Simulation summary

Crystal & Space group & Case & Method & Remark & Result & lab value \\
\hline
Ba2MgUO6 & Fm-3m & +1% biaxial strain in the (111) plane & PET-OMat-S+D3(BJ) (machine-learned potential) & - & energy relative to the unstrained cell 2.003 meV/atom; mean in-plane stress, positive in tension 2.119 GPa & - \\
hafnium germanate & No. 12 & - & G0W0+BSE & - & binding energy of the lowest direct exciton 0.603 eV; energy of the lowest bright exciton 5.967 eV; reflectance at 589 nm 10.05 %; refractive index at 589 nm 1.928 & - \\
CdO & R3m & - & PBEsol & - & reflectance at 589 nm 15.05 %; refractive index at 589 nm 2.031; extinction coefficient at 589 nm 0.614; refractive index at 193 nm 1.699; extinction coefficient at 193 nm 0.620 & CdO (Fm-3m): refractive index 2.55 (at 589 nm) \\
Ca1 S3 Sn2 & No. 164 & - & PBEsol & - & elastic constant C13 47.41 GPa; elastic constant C33 94.13 GPa; elastic constant C44 49.73 GPa; Poisson's ratio (Hill average) 0.269; longitudinal speed of sound in a polycrystal 4.930 km/s; transverse speed of sound in a polycrystal 2.773 km/s & - \\
Ba1 Pt2 Sr1 Zn3 & No. 8 & - & PET-OMat-S (machine-learned potential) & - & energy of formation -0.59 eV per atom & - \\
Mn1 Pd5 & No. 38 & uniaxial [100] strain of -1.5% & PBEsol & doubtful: the result may have an error that comes from the set-up or the analysis & largest spin moment on one atom 3.896 μB & - \\
keatite (silicon dioxide) & - & - & MVS & - & computed band gap 6.82 eV & SiO2 (amorphous, fused silica): band gap 9.0 eV (298 K) \\
Ca2 Co3 Zn1 & No. 166 & - & SevenNet-0 (machine-learned potential) & - & volume 16.5 Å³ per atom & - \\
Cd1 Co4 Mg2 O7 & No. 160 & - & r2SCAN & doubtful: the average over energy may be far from the value at the Fermi level itself, and can even change the other way & density of states within about 0.4 eV of the Fermi level 0.506 states/eV per atom; spin polarisation near the Fermi level -73.79 % & - \\
Bi1 Er1 Zr1 & No. 129 & under 1.5 GPa pressure & PBEsol & - & volume 25.8 Å³ per atom & - \\
21R-carborundum & - & sheared by +2.25% between the [11̄00] and [112̄0] axes & GFN1-xTB (tight binding) & - & hole mass (harmonic mean over directions) 1.063 m_e & unstrained SiC (α, P63mc): hole mass 1 m_e (weighted average) \\
P4 Ta1 Ti3 & No. 5 & - & PET-OMat-S (machine-learned potential) & - & volume 15.6 Å³ per atom & - \\
GdCoPbSi2 & Aem2 & at 5 GPa & PBEsol & - & longest distance from Gd to its first shell of neighbours 3.421 Å; change in volume -4.540 % & - \\
Hg7 In1 & No. 225 & - & r2SCAN & - & density of states within about 0.2 eV of the Fermi level 0.187 states/eV per atom; elastic constant C11 26.03 GPa; elastic constant C12 20.71 GPa; elastic constant C44 4.91 GPa & - \\
TaVB4 & Pmma & - & PBEsol & - & lowest optical phonon at the zone centre (negative if imaginary) 128.6 cm⁻¹ & - \\
PdCuAsO & P4/nmm & - & SevenNet-l3i5 (machine-learned potential) & - & elastic constant C11 124.5 GPa; elastic constant C12 147.9 GPa; elastic constant C13 54.30 GPa; elastic constant C33 77.68 GPa; elastic constant C44 10.53 GPa & - \\